Calculated properties

At the RPBE at r²SCAN's lattice level, the N$_\text{O}$–C$_\text{Si}$ center in alpha-quartz O$_{2}$Si (charge -1, C1 symmetry, local vibrational mode: the highest of 4, shared by the defect's C and N) (remark: its lab check passed, but had no case like this; the structure may be metastable in r2SCAN) shows a wave number within the harmonic approximation of 1423 cm⁻¹.